DFT results

CoPS in Pmn21 (+2% uniaxial strain along [100]) was studied in MS-PBEl, where its calculated min. direct gap equals 1.473 eV.